First-principles data

crystal & functional & remark & result \\
\hline
a single Ir adatom at an A step (with a square microfacet) of Au(111) & transition-state theory on RPBE with r2SCAN+rVV10's prefactor & the same calculation in r2SCAN+rVV10 missed its lab check on barriers; the adatom is metastable, as it's lower once it enters or rearranges the surface; the prefactor is assumed, and may be tenfold off & rate per path of hopping on the terrace (25 °C) 2.7e+08 s⁻¹; rate per path of hopping on the terrace (100 °C) 1.8e+09 s⁻¹; rate per path of hopping on the terrace (250 °C) 1.5e+10 s⁻¹; rate per path of hopping on the terrace (400 °C) 4.9e+10 s⁻¹ \\
Fe monomer at an A step (square microfacet) on Rh(111) & transition-state theory on r2SCAN+rVV10 with PBEsol's prefactor & this method missed its lab check on barriers; the slab's magnetism may be an artefact & rate per path of hopping on the terrace (25 °C) 1.3e+09 s⁻¹; rate per path of hopping on the terrace (100 °C) 6.2e+09 s⁻¹; rate per path of hopping on the terrace (250 °C) 3.6e+10 s⁻¹; rate per path of hopping on the terrace (400 °C) 9.6e+10 s⁻¹ \\
a single Zr adatom at a close-packed step of V(110) & transition-state theory on PBEsol & the same calculation in r2SCAN+rVV10 missed its lab check on barriers & rate per path of hopping on the terrace (25 °C) 3.3e+10 s⁻¹; rate per path of hopping on the terrace (100 °C) 7.6e+10 s⁻¹ \\